formula & space group & functional & result \\
\hline
Sc4ZnS2 & #63 & anisotropic Eliashberg theory in r²SCAN & superconducting temperature by anisotropic Eliashberg theory in r2SCAN, with any correction for spin-orbit coupling 1.4 K \\
HgAs2O6 & #162 & G0W0 from r²SCAN & electrons' onset of fast impact ionisation by G0W0 9.64 eV; calculated band gap by G0W0, as the ionisation rates use it 3.06 eV; holes' onset of fast impact ionisation by G0W0 6.3 eV; lifetime of electrons 15 eV above the conduction bottom by G0W0 3.92 fs \\